First-principles data

r2SCAN run on Si-I, point defect Zr_{i}, net magnetization 2 μB (q = +2), 3 μB (q = +1) (remark: the spin is unsure; such values missed their lab check) finished: emission linewidth at 0 K for electron capture by the +2 charge state = 0.10 eV